First-principles data

| compound | space group | system | functional | mean distance from N to 3 Sn neighbours (for the defect's N) [Å] |
|---|---|---|---|---|
| alpha-stannous oxide | P4/nmm | In_Sn–N_O complex, charge state -1, Cs symmetry | HSE06 at r²SCAN's lattice | 2.149 |